- WMoS2Se2 in P3m1: r²SCAN+D3(BJ) lattice constant a 3.232 Å, lattice constant c 25.42 Å
- CoPt2Ni3 in C2/m, (100) surface, 6.4 Å film: DFT-PBE density of states within about 0.2 eV of the Fermi level 1.466 states/eV per atom, spin polarisation near the Fermi level -72.02 %, largest spin moment on one atom 2.004 μB
- cubic Laves phase HfW2, point defect Re_W, 1 in 16: DFT-r2SCAN substitution energy -0.6 eV
- WC-type NbN in P-6m2, under -0.5% of biaxial strain in the (0001) plane: PW91 density of states within about 0.4 eV of the Fermi level 0.126 states/eV per atom